{"formula": "Sr2TiSnO6", "sg": "I4/m", "case": "+1.6% uniaxial strain along [100]", "xc": "DFT (PBEsol)", "lattice constant c [Å]": 7.987, "density [g/cm³]": 5.784, "mean distance to the nearest neighbour [Å]": 2.091, "shortest distance from Ti to its first shell of neighbours [Å]": 1.946, "longest distance from Ti to its first shell of neighbours [Å]": 1.966, "mean transverse strain [%]": -0.388}
{"formula": "GeSiO4", "sg": "I-4", "case": "biaxially strained by +1.2% in the (110) plane", "xc": "r2SCAN meta-GGA", "lattice constant c [Å]": 7.549, "density [g/cm³]": 2.920, "mean distance to the nearest neighbour [Å]": 1.642, "shortest distance from Si to its first shell of neighbours [Å]": 1.622, "longest distance from Si to its first shell of neighbours [Å]": 1.623, "strain normal to the (110) plane [%]": -0.615}
{"formula": "CaMnBi2", "sg": "I-4m2", "case": "+4.5% [100] uniaxial strain", "xc": "DFT (PBEsol)", "lattice constant c [Å]": 20.79, "density [g/cm³]": 8.042, "mean distance to the nearest neighbour [Å]": 3.019, "shortest distance from Bi to its first shell of neighbours [Å]": 2.765, "longest distance from Bi to its first shell of neighbours [Å]": 3.450, "mean transverse strain [%]": -1.415}
{"formula": "WMoS4", "sg": "P-6m2", "case": "+1.2% uniaxial strain along [11-20]", "xc": "PBE+D3(BJ)", "lattice constant c [Å]": 12.08, "density [g/cm³]": 6.462, "mean distance to the nearest neighbour [Å]": 2.400, "shortest distance from S to its first shell of neighbours [Å]": 2.396, "longest distance from S to its first shell of neighbours [Å]": 2.413, "mean transverse strain [%]": -0.212}
{"formula": "Y2AuAlTe5", "sg": "P3m1", "case": "biaxially strained by +1.6% in the (10-10) plane", "xc": "rev-vdW-DF2", "lattice constant c [Å]": 17.37, "density [g/cm³]": 6.322, "mean distance to the nearest neighbour [Å]": 2.886, "shortest distance from Y to its first shell of neighbours [Å]": 2.947, "longest distance from Y to its first shell of neighbours [Å]": 3.244, "strain normal to the (10-10) plane [%]": -0.973}
{"formula": "K5Ag3", "sg": "P3m1", "xc": "DFT (PBE)", "remark": "doubtful", "lattice constant c [Å]": 21.62}
{"formula": "Fe4Co3Ni", "sg": "I4/mmm", "case": "biaxially strained by +2.4% in the (100) plane", "xc": "DFT (PBE)", "lattice constant c [Å]": 11.61, "density [g/cm³]": 8.024, "mean distance to the nearest neighbour [Å]": 2.450, "shortest distance from Co to its first shell of neighbours [Å]": 2.444, "longest distance from Co to its first shell of neighbours [Å]": 2.532, "strain normal to the (100) plane [%]": -1.870}
{"formula": "Fe3Sn", "sg": "P63/mmc", "case": "AFM, alternating (0001) planes", "xc": "DFT (PBEsol)", "remark": "doubtful", "lattice constant c [Å]": 4.374, "experiment": "Fe3Sn (D0_19, P63/mmc): a = 5.44, c = 4.36 Å (oxygen-stabilised phase)"}